Computed values

* Cs2Cr2USe6 (C2/m, No. 12), at a temperature of 300 K: r2SCAN+rVV10 median free path (heat carriers) 18 nm, median speed (heat carriers) 1.7 km/s, median lifetime (heat carriers) 10 ps
* Ca5MnSe6 (C2/m), at 300 K: r2SCAN+rVV10 median free path (heat carriers) 35 nm, median speed (heat carriers) 2.4 km/s, median lifetime (heat carriers) 14 ps
* In7GeIrO8 (F-43m, No. 216), at a temperature of 300 K: r²SCAN median free path (heat carriers) 76 nm, median speed (heat carriers) 2.8 km/s, median lifetime (heat carriers) 28 ps
* Ba5Ir2O9 (P321, No. 150), at a temperature of 600 K: r²SCAN median free path (heat carriers) 10 nm, median speed (heat carriers) 2.0 km/s, median lifetime (heat carriers) 5.4 ps
* TlCoPaS3 (Cmcm), at 300 K: r²SCAN median free path (heat carriers) 4.9 nm, median speed (heat carriers) 1.3 km/s, median lifetime (heat carriers) 3.7 ps
* Ruddlesden–Popper Li2SrTa2O7 (Cmcm, No. 63), at a temperature of 300 K: r²SCAN median free path (heat carriers) 11 nm, median speed (heat carriers) 2.8 km/s, median lifetime (heat carriers) 3.9 ps
* Cr2GaC (P63/mmc), at 300 K: r²SCAN median free path (heat carriers) 23 nm, median speed (heat carriers) 3.0 km/s, median lifetime (heat carriers) 7.4 ps
* FeSc(AsO4)2 (I-4m2, No. 119), at a temperature of 600 K: r2SCAN+U median free path (heat carriers) 2.0 nm, median speed (heat carriers) 2.9 km/s, median lifetime (heat carriers) 0.68 ps
* BaNiC2 (Amm2, No. 38), at a temperature of 300 K: r²SCAN median free path (heat carriers) 54 nm, median speed (heat carriers) 2.7 km/s, median lifetime (heat carriers) 19 ps
* Zn2GeSiAs4 (I-42m, No. 121), at a temperature of 300 K: r²SCAN median free path (heat carriers) 240 nm, median speed (heat carriers) 2.6 km/s, median lifetime (heat carriers) 85 ps
* FeTh2S5 (C2/c, No. 15), at a temperature of 600 K: r²SCAN median free path (heat carriers) 15 nm, median speed (heat carriers) 2.2 km/s, median lifetime (heat carriers) 5.3 ps
* tetragonal PbTiO3 (P4mm), at 300 K: r²SCAN median free path (heat carriers) 24 nm, median speed (heat carriers) 2.9 km/s, median lifetime (heat carriers) 11 ps
* Y4CoCr3O12 (P-1, No. 2), at a temperature of 600 K: r2SCAN+U median free path (heat carriers) 28 nm, median speed (heat carriers) 3.8 km/s, median lifetime (heat carriers) 6.3 ps
* PdP3O9 (P-1, No. 2), at a temperature of 300 K: r²SCAN median free path (heat carriers) 35 nm, median speed (heat carriers) 2.8 km/s, median lifetime (heat carriers) 11 ps
* Ti6O (P-31m), at 600 K: r²SCAN median free path (heat carriers) 10 nm, median speed (heat carriers) 2.9 km/s, median lifetime (heat carriers) 4.0 ps
* K3B6O10Br (R3m, No. 160), at a temperature of 600 K: r²SCAN median free path (heat carriers) 2.2 nm, median speed (heat carriers) 2.2 km/s, median lifetime (heat carriers) 1.4 ps
* MnP2O7 (P21), at 300 K: r2SCAN+U median free path (heat carriers) 29 nm, median speed (heat carriers) 3.5 km/s, median lifetime (heat carriers) 7.6 ps
* strontium metatantalate (C2/m, No. 12), at a temperature of 600 K: r²SCAN median free path (heat carriers) 15 nm, median speed (heat carriers) 2.5 km/s, median lifetime (heat carriers) 5.6 ps
* BiTiRuO6 (P312, No. 149), at a temperature of 300 K: r²SCAN median free path (heat carriers) 7.2 nm, median speed (heat carriers) 2.3 km/s, median lifetime (heat carriers) 4.2 ps
* double perovskite strontium yttrium niobate, at a temperature of 600 K: r²SCAN median free path (heat carriers) 11 nm, median speed (heat carriers) 3.1 km/s, median lifetime (heat carriers) 2.7 ps
* Mg3Cr2Si3O12 (Ia-3d), at 300 K: r2SCAN+U median free path (heat carriers) 3.3 nm, median speed (heat carriers) 3.5 km/s, median lifetime (heat carriers) 1.0 ps
* NiCoGeO4 (Imma, No. 74), at a temperature of 600 K: r2SCAN+U median free path (heat carriers) 52 nm, median speed (heat carriers) 3.7 km/s, median lifetime (heat carriers) 12 ps
* Sr3In2As4 (C2/c, No. 15), at a temperature of 300 K: r2SCAN+rVV10 median free path (heat carriers) 20 nm, median speed (heat carriers) 2.1 km/s, median lifetime (heat carriers) 8.0 ps
* Y2Pd2O5 (P42/m, No. 84), at a temperature of 300 K: r²SCAN median free path (heat carriers) 48 nm, median speed (heat carriers) 3.8 km/s, median lifetime (heat carriers) 13 ps